DFT results

| compound | case | theory | remark | H(298 K) − ΣH(free reactants, 298 K) [kJ/mol] |
|---|---|---|---|---|
| precursor complex in the gas-phase ligand metathesis of MoBr₄ with SiCl₄ giving MoBr₃Cl and SiBrCl₃ | S = 1 | ωB97M-V//ωB97X-D3(BJ) | not checked against measurements | -11.1 |
| complex of AlBrF₂ with BBr₂F formed when AlF₃ and BBr₃ exchange ligands in the gas phase | S = 0 | ωB97M-V//ωB97X-D3(BJ) | not checked against measurements | -127.4 |
| complex of SiCl(CH₂CH₃)₃ with Zn(C₂H₅)Cl formed when SiCl₂(CH₂CH₃)₂ and Zn(C₂H₅)₂ exchange ligands in the gas phase | S = 0 | PBE0-D3(BJ)//ωB97X-D3(BJ) | not checked against measurements | -99.0 |
| RC for gas-phase oxidative addition of H₂O at Ir(Me-amd)(CO) (→ IrH(Me-amd)(OH)(CO)) | singlet; Me-amd: N,N'-dimethylacetamidinate | PBE0-D3(BJ)//ωB97X-D3(BJ) | not checked against measurements | -100.5 |